First-principles data

| crystal | space group | system | method | remark | mean in-plane stress, positive in tension [GPa] |
|---|---|---|---|---|---|
| CsH$_{2}$N | Cm | +1% (100) biaxial strain | PET-MAD-S 1.6 (machine-learned potential) | doubtful: it relaxed to a cell whose proportions differ from the given one's by over 8% | 0.202 |
| ScBiO3 | Cc | +3% biaxial strain in the (100) plane, other dimensions held | DFT-PBEsol | - | 5.804 |
| BeHg$_{3}$S$_{4}$ | I-42m | (001) plane strained biaxially by +1%, remaining dimensions unchanged | DFT-r2SCAN | - | 1.381 |
| ordered Rb$_{2}$S$_{0.5}$Se$_{0.5}$ | P4/mmm | -1% (001) biaxial strain | GAM | - | -0.302 |
| Co4Rh | I4/m | +1% biaxial strain in the (001) plane | DFT-r2SCAN | doubtful: two programs disagree under PBEsol | 1.879 |
| AcAgOSe | P4/nmm | +1.5% (110) biaxial strain | MACE-MPA-0+D3(BJ) (machine-learned potential) | - | 2.071 |
| Sn$_{4}$Ge$_{7}$Si | P3m1 | (0001) plane strained biaxially by -3%, remaining dimensions unchanged | BLYP | - | -3.455 |
| B4N3As | P3m1 | -1.2% biaxial strain in the (0001) plane | DFT-PBEsol | doubtful: two programs disagree under PBEsol | -6.456 |
| rhombohedral BaBiO$_{3}$ | R-3 | +2.25% (11-20) biaxial strain | r2SCAN+rVV10 | - | 3.347 |
| WSe$_{3}$ | Pm-3m | (001) plane strained biaxially by +2.4%, remaining dimensions unchanged | SOGGA11 | - | 4.016 |
| In$_{4}$N$_{2}$PSb | P3m1 | -3% (0001) biaxial strain | GAM | - | -2.940 |
| CdPbGeO$_{4}$ | Pmc2$_{1}$ | +1.6% (100) biaxial strain | MACE-MPA-0 (machine-learned potential) | - | 2.491 |
| CdZn$_{2}$In$_{2}$O$_{6}$ | R3m | (11-20) plane strained biaxially by +3%, remaining dimensions unchanged | DFT-r2SCAN | - | 8.113 |
| AcRhH6 | R-3m | -2% biaxial strain in the (0001) plane | PET-OMat-S+D3(BJ) (machine-learned potential) | - | -3.126 |
| W$_{2}$Mo$_{2}$S$_{7}$Se | P3m1 | -1.5% (0001) biaxial strain | SCAN+rVV10 | - | -4.520 |
| BN | Fmm2 | (010) plane strained biaxially by +2%, remaining dimensions unchanged | r2SCAN+rVV10 | - | 20.52 |